## sinoite (disilicon dinitride oxide), Pd$_{i}$ defect
DD-RSH-CAM results
nearest-neighbour Pd–N distance, charge state +2: 2.25 Å
nearest-neighbour Pd–O distance, charge state +1: 2.32 Å
nearest-neighbour Pd–N distance, charge state 0: 2.50 Å
nearest-neighbour Pd–Si distance, charge state -2: 2.27 Å
nearest-neighbour Pd–Si distance, charge state -4: 2.42 Å